| compound | symmetry | system | observed | functional | remark | result |
|---|---|---|---|---|---|---|
| ordered Ga0.4Al0.6P0.4As0.6 | Cm, No. 8 | - | - | GFN1-xTB (tight binding) | - | volume 22.1 Å3/atom |
| TiNbO4 | Pmma | - | - | r²SCAN | - | electronic DOS in a window of about ±0.4 eV centered on the Fermi energy 0.587 states/eV per atom |
| Pb6 S1 Se5 | P2/m, No. 10 | In_Pb center (site 2 of 4), 8.33% In substitution | - | HSEsol | doubtful | net spin magnetic moment per cell 0.000 μB; largest local magnetic moment (spin contribution) 0.000 μB |
| alpha-silicon nitride | - | - | formation enthalpy -1.227 eV/atom (α) | PBEsol+D3(BJ) | doubtful: it includes the strain energy of another functional's geometry | formation energy from the elements -1.25 eV per atom |
| Al6 Ga1 | C2/m, No. 12 | neutral v_Ga center, 35-atom host supercell | - | GGA-PBEsol | - | electronic DOS in a window of about ±0.4 eV centered on the Fermi energy 0.405 states/eV per atom |
| Hf1 Nb1 O6 Sr2 | P4/mmm, No. 123 | - | - | GGA-PBEsol | - | volume 13.4 Å3/atom |
| (110)-oriented rock-salt titanium nitride surface | Fm-3m, No. 225 | 4.5 Å thick film | - | GGA-PBEsol | - | electronic DOS in a window of about ±0.2 eV centered on the Fermi energy 0.531 states/eV per atom |
| ordered ZnSn0.5Ge0.5O3 | R3, No. 146 | Al_Ge center, substitution level 1/4 | - | MACE-MPA-0 (machine-learned potential) | - | substitution energy E_sub -2.74 eV |